## Dy₆NiCl₁₀ (P1̄, no. 2)
r2SCAN+rVV10 results
remark: 4f levels left out
energy above hull: 0.0 meV/atom
density: 5.14 g/cm³

## C₁₀H₁₂BrNO₃ (P2₁, no. 4)
r2SCAN+rVV10 results
formation energy: -0.24 eV/atom

## MnCO3 (Pnma)
r2SCAN+U results
nearest neighbours (C–O): 1.28 Å
nearest neighbours (Mn–O): 2.18 Å

## YbNi₃Ga₂ (P6/mmm, no. 191)
DFT-r2SCAN results
plasma frequency: 3.60 eV
rms Fermi velocity: 2.88 ×10⁵ m/s
resistivity times mean free path: 15.5 ×10⁻¹⁶ Ω m²
lowest plasma frequency: 2.01 eV
highest plasma frequency: 5.56 eV
resistivity times mean free path along best axis: 7.10 ×10⁻¹⁶ Ω m²